Simulation summary

Compound & Symmetry & System & Method & Remark & Result \\
\hline
anatase TiO$_2$ supercell of 8 formula units with 1 Sc substituting for Ti and 1 Cl for O & - & most stable configuration found, fully relaxed cell & PBEsol & the same calculation in r2SCAN+rVV10 missed its lab check; these methods wrongly put other TiO2 phases below rutile & energy relative to the rutile phase 24.5 meV per formula unit \\
monoclinic O$_2$Zr & P2$_1$/c, monoclinic & Cl$_\text{O}$ center, charge state -1, at the O site coordinated by 3 Zr at 2.05–2.16 Å & r2SCAN & such values missed their lab check & initial-state O 1s binding-energy shift from the perfect crystal (one atom 3.0 Å from the defect's centre, the lower in value of 2 sorts there) -0.12 eV; initial-state O 1s binding-energy shift from the perfect crystal (one atom 3.0 Å from the defect's centre, the higher in value of 2 sorts there) 0.05 eV; initial-state O 1s binding-energy shift from the perfect crystal (one atom 3.1 Å from the defect's centre) -0.15 eV; initial-state O 1s binding-energy shift from the perfect crystal (one atom 3.3 Å from the defect's centre) -0.10 eV; initial-state O 1s binding-energy shift from the perfect crystal (one atom 4.4 Å from the defect's centre) 0.27 eV \\
the gas-phase dissociative electron attachment e⁻ + Si(NMe2)(OEt) → Si(OEt) + NMe2⁻ & - & - & B2GP-PLYP-D3(BJ)//ωB97X-D3(BJ) & not checked against measurements & thermochemical threshold energy at 0 K 3.48 eV \\
CH$_3$C(CH$_2$)CC(CH$_2$)CH$_3$* + O* → CH$_3$C(CH)CC(CH$_2$)CH$_3$* + OH* on Ru(10$\bar{1}$1) & - & - & harmonic transition-state theory on RPBE//rev-vdW-DF2 & - & log10 of the forward rate constant in s⁻¹ (200 °C, per site at unit coverages) 1.4; log10 of the forward rate constant in s⁻¹ (300 °C, per site at unit coverages) 3.5; log10 of the forward rate constant in s⁻¹ (400 °C, per site at unit coverages) 5.0; log10 of the backward rate constant in s⁻¹ (300 °C, per site at unit coverages) 4.8 \\
reaction 5 CoSi(s) + Co(acac)2(g) → 3 Co2Si(s) + 2 SiO2(s) + 13/2 C(s) + 7/2 CH4(g) & - & acac: acetylacetonate & optB88-vdW//rev-vdW-DF2 & this method missed its lab check, putting depositions too far uphill & electronic reaction energy -11.49 eV; reaction free energy with each gas at 1 bar (200 °C) -12.68 eV; reaction free energy with each gas at 1 bar (300 °C) -12.88 eV; reaction free energy with each gas at 1 bar (400 °C) -13.07 eV \\
Si(111), with one H on each top Si atom & - & etch step (*Si)3Si• + SF4(g) → (*Si)3SiF + SF3(g) (the dangling bond taking F from SF4), 1.15 nm² cell & HSE06-D3(BJ)//r²SCAN+rVV10 & its k-points omit Γ, so the gap may be too wide & calculated gap of the thin slab with its surface states (before the step) 1.49 eV; highest occupied level of the slab (before the step, relative to vacuum) -5.30 eV; lowest unoccupied level of the slab (before the step, relative to vacuum) -3.80 eV; calculated gap of the thin slab with its surface states (at the transition state) 1.10 eV \\
orthorhombic Al$_2$Ti & Cmmm, orthorhombic & random distribution of Al on the Ti sublattice, 19% of Ti sites, equivalent to 6.2 per 100 total lattice sites & LDA on PBEsol geometries & - & density of states at the Fermi level 0.51 states/(eV atom) \\
bare Mo(110) & - & reaction C4H7O* → C3H7* + CO* at a full inhibitor layer of butanoic acid (bound by nPrCOOH → C4H7O* + O* + ½ H2; 3.9 per nm²), 1.54 nm² cell & optB88-vdW//r²SCAN+rVV10 & r2SCAN+rVV10 missed its lab check on layers' densities and losses & activation barrier 1.40 eV \\
HF-induced Si–Si bond scission in the silicon model cluster Si(OH)$_3$–SiH$_3$ in the aqueous phase & - & extra explicit waters: 4, etchant: 1 M, mechanism: associative & PBE0-D3(BJ)/SMD//B3LYP-D4 & this method missed its lab check & Gibbs energy of the reactant complex relative to the separated reactants (25 °C) 14.3 kJ/mol; Gibbs energy of the first transition state relative to the separated reactants (Si-F forms, 25 °C) 58.3 kJ/mol; Gibbs energy of the first intermediate relative to the separated reactants (adduct, 25 °C) 36.6 kJ/mol; Gibbs energy of the second transition state relative to the separated reactants (Si-Si breaks, 25 °C) 67.4 kJ/mol; Gibbs energy of the second intermediate relative to the separated reactants (with the bond broken and a new group on the center, 25 °C) 53.9 kJ/mol; Gibbs energy of the third transition state relative to the separated reactants (H transfer, 25 °C) 55.2 kJ/mol \\
a free-standing (011) film of 6 cation layers cut from polar orthorhombic (Pca21) HfO2 & - & polar axis c, with 1 × (OH⁻ added on the positive face and H⁺ added on the negative face) per 37 Å² cell & r²SCAN+rVV10 & not checked against measurements & mean cation Bader charge in cation layer 1 (counted from the polarization's positive face) 2.61 e; mean cation Bader charge in cation layer 2 (counted from the polarization's positive face) 2.64 e; mean cation Bader charge in cation layer 3 (counted from the polarization's positive face) 2.66 e; mean cation Bader charge in cation layer 4 (counted from the polarization's positive face) 2.65 e; mean cation Bader charge in cation layer 5 (counted from the polarization's positive face) 2.67 e; mean cation Bader charge in cation layer 6 (counted from the polarization's positive face) 2.61 e \\
reaction Si2H6* → 2 SiH3* on Si-terminated C54-TiSi2(111) precovered with 8.8 Si per nm² & - & surface cell area 1.36 nm² & r²SCAN+rVV10//rev-vdW-DF2 & not checked against measurements & reaction energy (each species adsorbed separately) -1.05 eV \\
gas-phase dissociative electron attachment e⁻ + TeCl(OMe) → TeCl⁻ + OCH3 & - & - & CCSD(T)//ωB97X-D3(BJ) & not checked against measurements & thermochemical threshold energy at 0 K -0.02 eV \\
diamond-cubic Ge & Fd-3m & S on Ge's site, net spin 0 μB at charge +2 and 1 μB at charge +1 & HISS & such values missed their lab check & vertical emission energy if radiative (electron capture at charge +2) 0.54 eV; vertical photoionization energy (electron release from charge +1) 0.59 eV; vertical emission energy if radiative (hole capture at charge +1) 0.47 eV; vertical photoionization energy (hole release from charge +2) 0.53 eV \\
V_O with added H near the a-HfO$_2$/a-In$_2$O$_3$ interface & - & 1.3 Å deep in a-In$_2$O$_3$, measured from interface 1 & r2SCAN & one site in one model; a nearby site is lower; a lower state of another sort isn't counted; a lower structure may be missing; the passivant doesn't stay bonded at the defect; its depth differs with its charge; not checked against measurements & binding energy (positive if bound) relative to interstitial H 4.9 Å into the amorphous In2O3 (Fermi level at the VBM of amorphous In2O3) -0.48 eV; binding energy (positive if bound) relative to interstitial H 4.9 Å into the amorphous In2O3 (Fermi level at mid-gap of amorphous In2O3) -0.48 eV; binding energy (positive if bound) relative to interstitial H 4.9 Å into the amorphous In2O3 (Fermi level at the CBM of amorphous In2O3) -0.48 eV \\
Y-substituted wurtzite AlN (25% cation-site substitution) & - & zero stress, one Al$_{36}$Y$_{12}$N$_{48}$ special quasirandom structure (SQS) & r2SCAN & - & longitudinal sound speed along c at open circuit 8.67 km/s \\
gas-phase dissociative electron attachment e⁻ + SiH3Me → SiH2Me + H⁻ & - & - & PBE0-D3(BJ)//ωB97X-D3(BJ) & not checked against measurements & thermochemical threshold energy at 0 K 3.15 eV \\
dissociation of CH$_3$C* into CH$_3$* and C* on Mo/N-terminated β-Mo$_2$N(001) & - & - & harmonic transition-state theory on optB88-vdW//rev-vdW-DF2 & the same calculation in rev-vdW-DF2 missed its lab check on barriers & log10 of the forward rate constant in s⁻¹ (200 °C) 6.0; log10 of the forward rate constant in s⁻¹ (300 °C) 7.4; log10 of the forward rate constant in s⁻¹ (400 °C) 8.4; log10 of the backward rate constant in s⁻¹ (300 °C, per site at unit coverages) 4.8 \\
Zn substituting for one Si atom in the top layer of the Co/Si-terminated CoSi(100) surface & - & - & BEEF-vdW on rescaled rev-vdW-DF2 geometries & the same calculation in rev-vdW-DF2 missed its lab check on pure metals; the clean slab may be magnetic & substitution energy (Zn taken from solid Zn, Si returned to solid Si) 0.86 eV \\
reaction Ni(iPr-amd)2* → Ni(CH3CH(CH3)NC(CH3)NC(CH3)CH3)(iPr-amd)* + H* on Al/Ni-terminated NiAl(110) precovered with 0.6 iPr-amd per nm² & - & 1.64 nm² cell, iPr-amd: N,N'-diisopropylacetamidinate & rev-vdW-DF2 & this method missed its lab check on clean surfaces' barriers; the clean surface was searched harder than the layer; it binds differently on the clean surface & energy of the transition state less that on the clean surface, both relative to the gas 0.94 eV \\
gaseous Rh(PF3)4 & - & name: tetrakis(trifluorophosphine)rhodium & ωB97M-V//ωB97X-D3(BJ) & - & change in the cation's energy on relaxing from the neutral's geometry -1.38 eV; change in the anion's energy on relaxing from the neutral's geometry -1.05 eV \\
rhombohedral GaInO$_4$Zn & R3m, rhombohedral & Ti$_\text{In}$ center, modeled as ordered, charge state q = +1 & r2SCAN & - & displacement of Ti from the lattice site 0.08 Å \\
aqueous cleavage of the Si-O bond of Si(OH)2-O in the ring Si(OH)2O(Si(OH)2O)3 (a cluster model of SiO2) by HF2⁻ & - & 1 M etchant, 3 more waters treated explicitly, associative channel, distinct from the lowest-lying path found & PBE0-D3(BJ)/SMD//B3LYP-D4 & this method missed its lab check & Gibbs energy barrier at 25 °C (largest rise from the reactants or any minimum reached first) 61.0 kJ/mol \\
nickel cluster containing 6 atoms, supported on cobalt(0001) & - & lowest-energy structure found, unreacted with the surface & r²SCAN+rVV10 & this method missed its lab check & binding energy per atom against isolated adatoms (positive if bound) 0.59 eV; energy to detach one atom as an isolated adatom 0.87 eV; energy per atom relative to the bulk metal 0.48 eV; binding energy per atom against free atoms (positive if bound) 4.37 eV; energy to split into adsorbed clusters of 4 and 2 atoms 1.35 eV; energy to split into adsorbed clusters of 3 and 3 atoms 1.03 eV \\
t-ZrO$_2$:Ba (P42/nmc) with 3.12% Ba on the cation sublattice and 1.56% charge-compensating V_O on the O sublattice & - & on a (111) polar-phase template at -3% epitaxial strain, in its own energetically favored orientation, one Zr$_{31}$BaO$_{63}$ quasirandom configuration & r²SCAN+rVV10 & the tetragonal cell is distorted, and is tetragonal only on average & density 5.967 g/cm³; effective polar phonon frequency 226 cm-1 \\